According to DFT-PBEsol, the (100) surface of BaGa3Al [I4mm] (9.1 Å film) has an E_vac − EF of 3.59 eV.